Simulation summary

RbK2US4 (No. 10) by r²SCAN+rVV10 shifted to the HSE06 gap → refractive index at long wavelengths 2.09, electronic permittivity 4.36, refractive index at 589 nm 2.22, birefringence at long wavelengths 0.229, birefringence at 589 nm 0.295, onset of direct absorption at 1 per μm 2.71 eV